Calculated properties

r2SCAN + SOC predicts that Ir4Si5 in P21/m (remark: The undoped crystal's own electrons and holes change the coefficient by 10 μV/K or more up to 10²¹ per cm³ at 300 K, up to 10²¹ at 600 K and up to 10²¹ at 900 K, and the second set's often at heavier doping and lower temperature too. Those values, of which some even have their sign reversed, hang on the overlap, and on giving electrons and holes the same relaxation time. HSE06 gives these bands no gap) has a undoped conductivity over relaxation time (third, 300 K) of 86 ×10¹⁸ per Ω m s, a undoped conductivity over relaxation time (third, 600 K) of 84 ×10¹⁸ per Ω m s and a undoped conductivity over relaxation time (third, 900 K) of 82 ×10¹⁸ per Ω m s. r2SCAN + SOC predicts that valence-band holes in YAB (YAB) in R32 (remark: The holes are so heavy that they may hop rather than move in bands, which the calculation assumes) has a highest power factor over relaxation time (300 K) of 2.6 ×10¹⁰ W/(m K² s), a highest power factor over relaxation time (600 K) of 4.4 ×10¹⁰ W/(m K² s) and a highest power factor over relaxation time (900 K) of 8.1 ×10¹⁰ W/(m K² s). r2SCAN gives Mg3(BO3)2 in Pnnm a mean phonon frequency (Mg) of 326 cm-1, a mean phonon frequency (B) of 896 cm-1 and a mean phonon frequency (O) of 523 cm-1. r2SCAN+rVV10 predicts that BaAl2S4 in P4/nbm (at 600 K) has a frequency below which heat is carried in 100 nm grains (50%) of 132 cm-1 and a frequency below which heat is carried in 100 nm grains (90%) of 272 cm-1.